First-principles data

Task: estimate the DFT-PBEsol result for BaSrCuAsO (#6).
Answer: formation energy -1.5 eV/atom